DFT results

- α-cristobalite SiO2(101) with 4.9 single silanols per nm², adsorbed product of the step O-H* + AlEt3 → O-AlEt2* + C2H6, coverage 0.61 per nm²: r2SCAN on r2SCAN+rVV10 geometries (remark: the product may have lower forms) shift of the vacuum level by the adsorbate (relative to the adsorbate-free surface) 0.06 eV
- (2×1)-reconstructed Si(100) surface with each dimer atom capped by one Cl, reacted Si2H6 (split into ClH3Si (with Cl from the slab, with no bond to the surface) and SiH3 (on Si)), adsorbate coverage of 0.85 per nm²: r2SCAN on r2SCAN+rVV10 geometries (remark: other products may be lower) shift of the vacuum level by the adsorbate (relative to the adsorbate-free surface) -0.03 eV
- a-HfO₂ (6.7 OH/nm²), reacted HCl (split into Cl (on Hf) and H (on O)), adsorbate coverage of 0.84 per nm²: r2SCAN on r2SCAN+rVV10 geometries (remark: one small patch, and a learned potential made the glass; other products may be lower) shift of the vacuum level by the adsorbate (relative to the adsorbate-free surface) 0.24 eV
- (0001)-oriented α-Al₂O₃ with its surface hydroxylated to 15.3 bridging OH per nm², adsorbed product of the step O-H* + MoCl5 → O-MoCl4* + HCl, adsorbate coverage of 0.73 per nm²: r2SCAN on r2SCAN+rVV10 geometries (remark: the product may have lower forms) shift of the vacuum level by the adsorbate (relative to the adsorbate-free surface) 1.57 eV